Simulation summary

r2SCAN meta-GGA predicts that orthorhombic Mg2Ir2B (space group #65) has a V/N of 14 Å³/atom.
r2SCAN meta-GGA predicts that rhombohedral Y2Rh2Zn15 (space group #166) has a V/N of 15 Å³/atom.
r2SCAN+rVV10 predicts that orthorhombic CaMgSb2 (space group #62) has a V/N of 28 Å³/atom.
r2SCAN+U gives rhombohedral NiP2O7 (space group #148) a V/N of 12 Å³/atom.
r2SCAN meta-GGA predicts that monoclinic BaAcBS4 (space group #11) has a V/N of 24 Å³/atom.
r2SCAN+U gives Cs2BaPu2O7 (space group I4/mmm) a V/N of 19 Å³/atom.
r2SCAN meta-GGA predicts that trigonal TlNb(AsO4)2 (space group #164) has a V/N of 17 Å³/atom.
r2SCAN+rVV10 predicts that tetragonal Ca4BiSbN (space group #107) has a V/N of 26 Å³/atom.